Crystal	Symmetry	Case	Method	Remark	Result
orthorhombic Hf0.5Zr0.5O2(100) on amorphous Al2O3	-	O atom (bonded to 2 Al at 1.84 to 2.14 Å, 1 Hf at 2.22 Å and 1 Zr at 2.32 Å; 2.2 Å from the defect's centre; 0.1 Å into the amorphous Al2O3 from the interface) at an O vacancy (charge +2; at the interface) in a stack	PBEsol ΔSCF on HSE06 geometries	atoms' shifts narrowly missed their lab check; one small model of the interface; the alloy is an ordered stand-in	EB(O 1s, with defect) − EB(O 1s, same atom without defect) 0.60 eV; O 1s initial-state shift referenced to the same atom without the defect 0.73 eV; core-hole screening contribution to the O 1s shift with respect to the same atom in the absence of the defect -0.13 eV
YAl3N4	Cm	Gd on Al's site, an ordered alloy, on the 2a site with 4 N neighbours at a mean 1.96 Å	r²SCAN	-	Bader charge on Gd for defect charge state q = 0 1.88 e
a-GaZnO (Ga:Zn = 1:2)	-	O atom (bonded to 4 Zn; 3.68 Å from the defect) at an O vacancy (charge +2; the missing O was bonded to 1 Ga and 3 Zn; nearest metals Zn at 2.1 Å, Ga at 2.3 Å, Zn at 2.5 Å, Zn at 2.7 Å and Zn at 2.9 Å)	r²SCAN	not checked against measurements; a learned potential made the glass; includes a lasting rearrangement of the glass; without the cell's charged background, about 0.2 eV higher per unit of positive charge; with the core hole its sign may differ	initial-state chemical shift of the O 1s binding energy from its mean in the defect-free film 0.48 eV; O 1s BE shift (initial state only, same atom, defective minus pristine) 0.30 eV
a-GaZnO (Ga:Zn = 1:5)	-	O atom (bonded to 1 Ga and 2 Zn; 3.18 Å from the defect) at an O vacancy (charge 0; the missing O was bonded to 1 Ga and 3 Zn; nearest metals Zn at 1.6 Å, Ga at 1.6 Å, Zn at 2.4 Å, Zn at 2.4 Å and Ga at 3.2 Å)	r²SCAN	such values missed their lab check; a learned potential made the glass	NQCC C_Q for ¹⁷O 5.98 MHz; quadrupole asymmetry parameter η 0.15
α-Al₂O₃(11̄02) (initially bare) after replacement of 6.6 O/nm² with 2 Br per O	-	1.22 nm² slab cell	r2SCAN+rVV10	a rebuilt layer, which a real surface needn't reach; from a provisional projection	initial-state average ICOHP of the back bonds to O left unbroken, for surface Al that gains 1 added Br neighbors -4.64 eV; post-modification mean ICOHP of surviving back bonds to O at surface Al bonded to 1 added Br -5.85 eV
hydroxylated (1̄11) face of monoclinic-phase ZrO₂ bearing 4.5 bridging OH groups per square nanometer	-	surface O atom (bonded to 3 Zr, and to Si of the adsorbate; 0.9 Å below the adsorbate-free surface's top heavy atom) beside intact adsorbed SiF4, 0.75 nm⁻² coverage	r2SCAN on r2SCAN+rVV10 geometries	a bond of the surface opens	Bader effective charge of oxygen in the ground state -1.46 e; Bader charge of O with the core hole (hole charge included) -0.88 e
4H-SiC	P63mc	Al on Si's site next to Al on Si's site, 4H polytype, charge 0, spin 1, on the quasi-cubic site of Si and the quasi-cubic site of Si, about Cs symmetry	r2SCAN on HSE06 geometries	such values missed their lab check; the ground state is unsure; probably depends on the cell's size; not corrected for spin contamination; values under 150 MHz may be the supercell's	ZFS parameter D (spin-spin only) 1285 MHz; unsigned ZFS E value (electron spin dipolar term only) 82 MHz
a-InGaZnO₄ (cooling rate 3 K/ps)	-	O atom (bonded to 2 In and 1 Zn; 2.63 Å from the defect) at an O vacancy with one H 2.3 Å away (charge -1; as H on metal; the missing O was bonded to 2 In and 1 Ga; the metals nearest to the vacant site are Ga at 1.4 Å, In at 1.8 Å, In at 2.2 Å, Ga at 3.3 Å and Zn at 3.5 Å)	LAK on r2SCAN geometries	such values missed their lab check; a learned potential made the glass; metals trap two of the electrons, and in HSE06 such forms are almost never as stable as charge +1	NQCC C_Q for ¹⁷O 4.37 MHz
hydroxylated α-cristobalite SiO₂(101) (single silanols, 4.9 OH/nm²)	-	reaction O-SiH2(NHtBu)* + MeOH → O-SiH2(OMe)* + tBuNH2 (co-reactant's ligand exchange; following O-H* + SiH2(NHtBu)2 → O-SiH2(NHtBu)* + tBuNH2; the grafted Si is bonded to one O of the surface), A_cell = 1.63 nm²	r2SCAN+rVV10	-	difference in surface-normal dipole per cell, reacted surface without any gaseous product minus the step's starting surface (positive towards the vacuum) 0.12 e Å
amorphous In-Ga-Zn oxide (In:Ga:Zn = 3:1:1)	-	O vacancy holding one H (charge 0; as H on metal; the missing O was bonded to 2 In and 2 Zn; nearest metals Zn at 1.9 Å, In at 2.3 Å, In at 2.3 Å, Zn at 2.5 Å and Zn at 3.1 Å)	HSE06	not checked against measurements; a learned potential made the glass; it may ionize in a larger cell	energy with respect to the mean of the two adjacent charge states (positive means this state is never stable) 0.57 eV
ligand redistribution InH₂F(g) + SiH₄(g) → InH₃(g) + SiH₃F(g)	-	-	PBE0-D3(BJ)//ωB97X-D3(BJ)	not checked against measurements	ΔHr(T = 298 K) -43.5 kJ/mol
amorphous In-Ga-Zn oxide (In:Ga:Zn = 5:1:6)	-	O atom (bonded to 2 In and 1 Zn; 3.04 Å from the defect) at interstitial H (charge -1; as H on metal; nearest metals In at 1.8 Å, Ga at 2.2 Å, Zn at 2.6 Å, Zn at 2.7 Å and Ga at 2.9 Å)	r²SCAN	such values missed their lab check; a learned potential made the glass; usually not the lowest form at this charge; the sign means little, as η is near 1	NQCC C_Q for ¹⁷O 3.74 MHz; quadrupole asymmetry parameter η 0.91
Ir(C2H4)2Cp adsorbed on Ir(211) precovered with 1.6 (Cp) per nm²	-	slab cell with a surface area of 1.82 nm²	rev-vdW-DF2	-	shortest bond from adsorbate Ir to surface Ir 2.62 Å; d_min(C–Ir), adsorbate C to surface Ir 2.13 Å; length of the longest Ir-C bond within the adsorbed species 2.17 Å; max. C-C bond length (adsorbate) 1.52 Å
gaseous SbCl2(OSiMe3)	-	name: dichloro(trimethylsiloxo)antimony	ωB97X-D3(BJ)	-	r(Sb-Cl) (center to ligand) 2.342 Å; Sb-O internuclear distance 1.900 Å; θ(Cl–Sb–Cl) 96 °; Cl–Sb–O angle 98 °
bare Ta(110) facet	-	reaction Me* → CH2* + H* (ligand's decomposition on a metal; following CH4 → Me* + H), in-plane supercell area 1.23 nm²	RPBE//r2SCAN+rVV10	not checked against measurements	reaction energy, E(products) − E(reactants) -0.54 eV; ΔEr to the product at the lowest-energy site found -0.79 eV
beta-gallium sesquioxide	C2/m, #12	nitrogen substituting for oxygen adjacent to sulfur substituting for oxygen, ground-state structure at each charge state q	r²SCAN	its two charges lie on unlike sites or axes; not checked against measurements	(+1/−1) level relative to the valence band maximum 2.04 eV; ∂(ε(+1/-1) − E_VBM)/∂P 6 meV/GPa; rate of change with pressure of EC − ET for the (+1/-1) level 39 meV/GPa
W(110)(2×1)-O at half-monolayer coverage, threefold-hollow sites	-	recoil ejection of W from the surface, W launched straight out along the surface normal, 10×W-W + 1×W-O bonds, 1.20 Å under the highest atom, A = 1.13 nm², T = 0 K	RPBE on r2SCAN geometries	the same calculation in r2SCAN missed its lab check on differences between elements' cohesive energies; the free atom's calculated spin isn't the real one's	rigid dissociation energy for loss of neutral W (no atoms relaxed) 9.16 eV
Ni2Al3	P-3m1	Bi on Ni's site, rich limits set by the pure elements or spontaneous vacancies, ignoring other compounds	PBEsol on r2SCAN geometries	not checked against measurements	solution energy of Bi under Ni-rich conditions, relative to bulk Bi 4.51 eV; solution energy of Bi under Al-rich conditions, relative to bulk Bi 2.95 eV
a-InZnO (In:Zn = 1:2)	-	Zn atom (neighbours O at 1.96, 1.98, 2.12 and 2.23 Å; H at 1.81 Å; nearest metal Zn at 2.68 Å; 1.81 Å from the defect) at an O vacancy with one H 4.2 Å away (charge -1; as H on metal; the missing O was bonded to 2 In and 2 Zn; the metals nearest to the vacant site are In at 1.6 Å, Zn at 2.0 Å, Zn at 2.5 Å, In at 3.1 Å and Zn at 3.3 Å)	r2SCAN ΔSCF	not checked against measurements; a learned potential made the glass; it may ionize in a larger cell; metals trap two of the electrons, and in HSE06 such forms are almost never as stable as charge +1; without the cell's charged background, about 0.2 eV higher per unit of positive charge	Zn 2p core-level shift (CLS) from the mean Zn binding energy in the pristine film -0.06 eV
zinc blende ZnSe	-	fluorine substituting for selenium, F relaxes away from the ideal site, net defect charge +1, phonon scattering by carriers not included	HSE06 (partly with r2SCAN force constants) + T-matrix and Boltzmann transport	the same calculation in r2SCAN missed its lab check on dopants that give free carriers; the defect's scattering is probably a little low	defect concentration for a 10% reduction in lattice thermal conductivity at 300 K 7.1e+18 cm^-3; defect concentration for a 50% reduction in lattice thermal conductivity at 300 K 1e+20 cm^-3
clean Si(100)-p(2×2) asymmetric-dimer surface after addition of 13.5 F/nm²	-	one impact of a neutral 35 eV Ar atom, perpendicular incidence, target point 0.1 Å from the highest Si, line 1.30 Å from F lying 0.8 Å above the top and 1.50 Å from F lying 0.6 Å above the top, substrate at 0 K	r2SCAN molecular dynamics	one trajectory, not a mean	Ar projectile depth at deepest penetration (from the topmost host atom, positive downward) -1.19 Å; nearest approach of the impinging particle to any fluorine atom 1.74 Å; nearest approach of the impinging particle to any silicon atom 1.46 Å; maximum Si recoil energy in the slab 13.30 eV; maximum F recoil energy in the slab 5.35 eV
Ru-for-Si substitution at the CSL interface of tetragonal MoSi₂(110) and TiN(111) (Ti-terminated)	-	preferred site, area per solute 0.71 nm², surface cell ratio 4:9, relative rotation 0.1°, residual TiN strain 0.9% / 0.6%	r²SCAN	an idealized interface, with no sites tried inside the TiN; may not be fully relaxed	V_Voronoi of the Ru solute 14.4 Å³
aqueous cleavage of the Si-O bond of Si(OH)3-OH by acetic acid	-	3 extra explicit H2O, [etchant] = 1 M, associative pathway	LC-ωPBE-D3(BJ)/SMD//B3LYP-D4	this method missed its lab check; rough, as its top isn't a saddle	decadic logarithm of the Eyring–Polanyi rate per bond in s⁻¹ at 25 °C with etchant at 1 mol dm⁻³ 0.8
Si₀.₅Ge₀.₅(100)-(2×1):Cl (one Cl per dimer atom)	-	etch step (*Ge)2SiCl2 → the surface without it + SiCl2(g) (SiCl2 leaving; once the site has reacted with 1 HCl), at the Si that starts bonded to Cl at 2.05, Cl at 2.07, Ge at 2.40 and Ge at 2.41 Å, whose 2.41 Å bond breaks, whose 2.40 Å bond breaks, 1.22 nm² cell	r2SCAN+rVV10	includes the strain of a crowded layer; its k-points omit Γ, so the gap may be too wide; one random arrangement of the alloy	highest occupied level of the slab relative to the vacuum level before reaction -6.29 eV; E_LUMO (slab, before reaction, vs. vacuum) -4.81 eV; vacuum-referenced energy of the slab's highest occupied state after reaction and desorption of any volatile product -6.38 eV; vacuum-aligned lowest unoccupied level of the product slab, free of gaseous products -5.67 eV
amorphous In-Ga-Zn oxide (In:Ga:Zn = 1:4:1)	-	Ga atom (bonded to 4 O; 3.16 Å from the defect) at an O vacancy (charge 0; the missing O was bonded to 2 Ga; nearest metals Ga at 1.7 Å, Ga at 1.7 Å, Zn at 2.7 Å, Ga at 2.9 Å and Zn at 3.1 Å)	HSE06 on r2SCAN geometries	such values missed their lab check; a learned potential made the glass	C_Q(⁷¹Ga) -23.0 MHz
ferroelectric orthorhombic hafnium(IV) oxide	-	carbon substituting for oxygen adjacent to lanthanum substituting for hafnium, ground-state structure at each charge state q	r²SCAN	the supercell may bias an open shell's anisotropy; not checked against measurements	lowest eigenvalue of the elastic dipole tensor in charge state 0 (positive for lattice expansion) 16.0 eV; P2 (q = 0), elastic dipole tensor eigenvalue with P1 ≤ P2 ≤ P3 (positive for expansion) 21.1 eV; largest eigenvalue of the defect force-dipole tensor at charge 0 (positive when the defect expands the lattice) 33.9 eV
reaction AlCl₃* → AlCl₂* + Cl* on Al-terminated RuAl(100) precovered with 5.6 Cl per nm²	-	slab cell with a surface area of 1.07 nm²	rev-vdW-DF2	this method missed its lab check on clean surfaces' barriers; the saddle has no imaginary mode on a rigid slab; the search may have missed a lower arrangement of the layer; the clean surface's value is doubtful	ΔΔE_TS (covered − clean, each vs. gas phase) 0.49 eV
TiSi2	Cmcm	Rh migration by the vacancy mechanism, on Ti's site, paired with a vacancy of Ti, axes a < c < b	r²SCAN	this method missed its lab check	activation energy for diffusion with a frozen-in vacancy concentration 4.07 eV
wurtzite gallium mononitride	P6₃mc, #186	zinc substituting for gallium adjacent to zinc substituting for gallium, charge 0, spin 1, about Cs symmetry, nucleus: Ga with 4 N at 1.92 to 1.96 Å, 3.83 Å from the atom with the most spin	HSE06	probably depends on the cell's size; the isotropic part lacks core polarization	gallium-69 contact hyperfine constant -38.8 MHz; Ga-69 dipolar hyperfine constant A_dip (A∥ = A_iso + 2A_dip) 0.93 MHz
single Al adatom on 3% biaxially tensile-strained Au(111)	-	-	transition-state theory on r2SCAN+rVV10	not checked against measurements; the adatom is metastable, as it's lower once it enters or rearranges the surface; the prefactor is assumed, and may be tenfold off; only a scale, as the barrier is under 3 kT	per-path rate constant for adatom exchange with a surface atom at 25 °C 2.9e+11 s⁻¹; per-path rate constant for adatom exchange with a surface atom at 100 °C 5.3e+11 s⁻¹; per-path rate constant for adatom exchange with a surface atom at 250 °C 1e+12 s⁻¹; per-path rate constant for adatom exchange with a surface atom at 400 °C 1.5e+12 s⁻¹
free-standing ZrO₂ slab (parent phase: monoclinic P21/c, orientation: (001), cation layers: 6)	-	2×1 cell, bare, 1 La_Zr + 1 H_i per 54 Å² cell, dopants in the second cation layer	one-shot HSE06 on r2SCAN+rVV10 orbitals and geometries	not checked against measurements	ΔE_sol (host + hexagonal La₂O₃ + H₂O → doped host + monoclinic ZrO₂) -0.593 eV per La
otherwise clean (110)-oriented InSb surface	-	reaction AsH3(g) + CH3* → AsH2* + CH4(g) (exchange with a surface group; the molecule's H atom bonds to the surface group's C atom, and the rest of the molecule stays on the surface) at a surface In atom, neighbouring Sb site occupied by H, cell area 1.80 nm²	transition-state theory on r2SCAN+rVV10	not checked against measurements	log10 of the number of barrier crossings per second per free site from the gas at 1 Torr, 300 °C -1.9; log10 of the number of barrier crossings per second per free site from the gas at 1 Torr, 400 °C -1.4; log10 of the number of barrier crossings per second per free site from the gas at 1 Torr, 500 °C -0.9; lg(k/s⁻¹), adsorbed state → TS, at 300 °C 3.5; lg(k/s⁻¹), adsorbed state → TS, at 400 °C 4.7; lg(k/s⁻¹), adsorbed state → TS, at 500 °C 5.6